Calculated properties

[PBEsol on r²SCAN+rVV10 geometries] substrate-free HfO2 film 8 cation layers thick, cut parallel to the (110) plane of the monoclinic P21/c crystal, 3 HCl(ads) per side per cell, cell area 38 Å² (remark: not checked against measurements; sensitive to the arrangement of H): magnitude of the vacuum-level step across the film = 0.01 eV
[LDA on r²SCAN+rVV10 geometries] free-standing (010) slab of nonpolar orthorhombic (Pbcn) ZrO2 with 6 cation layers, indexed in a 5.0 × 5.6 × 5.2 Å basis, double-sided H2O adsorption, 2 per side per 26 Å² cell (remark: not checked against measurements; the Pbcn crystal isn't quite a minimum; it may have no barrier to the lower form; sensitive to the arrangement of H; only metastable): magnitude of the vacuum-level step across the film = 0.01 eV
[r²SCAN on r²SCAN+rVV10 geometries] free-standing (100) slab of tetragonal (P42/nmc) Hf0.5Zr0.5O2 with 8 cation layers, indices in the a, b, c = 3.6, 3.6, 5.2 Å setting, Hf/Zr alternating plane by plane, after adsorption of 1 NH3 per side per 37 Å² cell (remark: not checked against measurements; it may have no barrier to the lower form; sensitive to the arrangement of H; only metastable): magnitude of the vacuum-level step across the film = 0.00 eV